DFT results

ωB97M-V/SMD//B3LYP-D4 with no outer waters gives the complexation reaction [YF₅(H₂O)]²⁻ + F⁻ = [YF₆]³⁻ + H₂O in water (remark: this method missed its lab check; the method's mean absolute error on like measurements is 8.1 log units) a lg K for complex formation at 25 °C of 7.8 and a standard Gibbs free energy change for the reaction at 25 °C of -44.4 kJ/mol.

r2SCAN-D4/SMD//B3LYP-D4 with 12 explicit outer waters gives the reaction [Zn(H₂O)₆]²⁺ + C₅H₈NO₂⁻ ⇌ [Zn(C₅H₈NO₂)(H₂O)₄]⁺ + 2 H₂O in aqueous solution (ligand, in any protonation state: L-prolinate) (remark: the same calculation in ωB97M-V/SMD missed its lab check; the method's mean absolute error on like measurements is 1.9 log units) a lg K for complex formation at 25 °C of 7.4.

r2SCAN-D4/SMD//B3LYP-D4 with no outer waters gives the aqueous-phase ligand substitution [Ca(H₂O)₉]²⁺ + C₃H₂O₄²⁻ → [Ca(C₃H₂O₄)(H₂O)₇] + 2 H₂O (ligand, in any protonation state: malonate) (remark: the same calculation in ωB97M-V/SMD missed its lab check; the method's mean absolute error on like measurements is 8.8 log units) a lg K for complex formation at 25 °C of 11.2.

PBE0-D3(BJ)/SMD//B3LYP-D4 with no outer waters gives ligand substitution in water (C₄H₅NO₄²⁻ + [Ga(H₂O)₆]³⁺ ⇌ [Ga(C₄H₅NO₄)(H₂O)₃]⁺ + 3 H₂O) (ligand, in any protonation state: L-aspartate) (remark: the same calculation in ωB97M-V/SMD missed its lab check; the method's mean absolute error on like measurements is 8.8 log units) a lg K for complex formation at 25 °C of 34.8.